First-principles data

| Crystal | Space group | Case | Theory | Remark | Result | measured |
|---|---|---|---|---|---|---|
| hexagonal CoCu | P6_3/mmc | - | PBEsol | - | magnetic moment per atom 0.8 μB/atom | - |
| SnSiO4 | C2221 | (110) surface, 10.2 Å film | r2SCAN+D3(BJ) | - | CBM depth below vacuum 5.8 eV | - |
| monoclinic CuAl3 | C2/m | (010) slab, 6.9 Å thin film | PBE | - | electron work function 4.1 eV | - |
| Al2PAs | R3m | (11-20) surface, 7.9 Å film | HSE06 | - | ionisation energy 6.0 eV | - |
| trigonal Ti4MoW3C4N4 | P3m1 | - | PBE | - | ΔHf -0.7 eV/atom | - |
| trigonal Al2Cu | P-3m1 | neutral aluminum antisite on the copper site (Al_Cu), cell size N_atoms = 27 | LAK | - | density of states N(E) averaged over approximately EF ± 0.4 eV 0.243 states/eV per atom | - |
| tetragonal Hf5CP4 | I4/m | - | PET-OMat-S (machine-learned potential) | - | single-crystal elastic constant C44 57.93 GPa; maximum zone-centre phonon frequency ω_max of the modelled cell 524.0 cm-1; ν (Hill average) 0.252; aggregate compressional wave velocity VP 5.022 km s⁻¹; transverse wave speed cT in a polycrystalline solid 2.891 km s⁻¹; Debye temperature from elastic wave velocities 372.1 K | - |
| orthorhombic WMoTe4 | Pmma | two-dimensional (2D) nanosheet, 2 monolayers | WC | - | ionisation energy 4.7 eV | - |
| monoclinic CaSc2Te2Se2 | P2/m | - | PBEsol | - | average volume per atom 27 Å³ per atom | - |
| monoclinic TiVGeSi3 | C2 | (100) slab, 4.2 Å thin film | PBE | - | density of states N(E) averaged over approximately EF ± 0.2 eV 0.608 states/eV per atom | - |
| trigonal PtSeTe | P3m1 | (11-20) slab, 7.9 Å thin film | PBE | doubtful: it includes the strain energy of another functional's geometry | E_surf 0.8 J/m^2 | - |
| tetragonal LiScO2 | P4_12_12 | (001) slab, 6.6 Å thin film | r²SCAN | - | calculated Eg 3.9 eV | - |
| HfTaCN | R3m | (11-20) surface, 9.5 Å film | rev-vdW-DF2 | doubtful: it includes the strain energy of another functional's geometry | E_surf 3.3 J/m^2 | - |
| hexagonal ZnSe | - | (11-20) slab, 8.0 Å thin film | HSE06@PBE | - | CBM depth below vacuum 3.3 eV | ZnSe (F-43m): electron affinity = 4.09 eV (approximate value) |
| BaSrC4N4S4 | C2 | - | SCAN | - | electron effective mass m* 1.66 m_0 | - |
| ε-GaSe | - | two-dimensional (2D) nanosheet, 1 layer thick | HSE06@PBE | - | CBM depth below vacuum 3.4 eV | GaSe (phase not stated): electron affinity = 3.35 eV |